Calculated properties

At the r2SCAN on r2SCAN+rVV10 geometries level, a surface Zr atom (bonded to 8 O; 1.9 Å below the adsorbate-free surface's top heavy atom) beside intact adsorbed BF3 on hydroxylated (-111) surface of monoclinic ZrO2 with 4.5 bridging OH groups per nm² (coverage 0.75 per nm²) (remark: a bond of the surface opens) shows a ground-state Bader charge of Zr of 2.67 e and a Bader charge of Zr with the core hole (hole charge included) of 2.72 e.
At the r²SCAN level, Zr migration by the vacancy mechanism in RuTi (Pm-3m) (starting from Zr on Ru's site and a vacancy of Ru, whose lowest pair has Zr moved to Ti's site) (remark: a structure wasn't relaxed in its final electronic state) shows a Bader charge on Zr in the most stable configuration of 1.40 e, a local magnetic moment on Zr in the most stable configuration of 0.1 μ_B, a relaxation volume in the lowest-energy state of 6.1 Å^3, a shortest Zr-Ru distance in the lowest-energy state of 2.67 Å and a shortest Zr-Ti distance in the lowest-energy state of 2.85 Å.
At the r²SCAN level, vacancy-mediated Zr diffusion in AuAl2 (#225) (on Al's site, paired with a vacancy of Al) shows a Bader charge on Zr in the most stable configuration of 1.44 e, a local magnetic moment on Zr in the most stable configuration of 0 μ_B, a relaxation volume in the lowest-energy state of 4.1 Å^3, a shortest Zr-Au distance in the lowest-energy state of 2.80 Å and a shortest Zr-Al distance in the lowest-energy state of 2.81 Å.